crystal & case & functional & remark & reduction of the lattice thermal conductivity at 300 K [%] & added thermal resistivity at 300 K [m K/kW] \\
\hline
baddeleyite-type HfO₂ & boron dopant on a hafnium site, q = +3, B relaxed into a vacancy–B_i-like complex, phonon–electron scattering omitted, n_def = 1 × 10^20 cm^-3, directional avg. & PBEsol (partly with r2SCAN force constants) + T-matrix and Boltzmann transport & the same calculation in r2SCAN missed its lab check on dopants that give free carriers; the defect's scattering is probably a little low; the host's anharmonic force constants fit less well than usual & 30 & 32 \\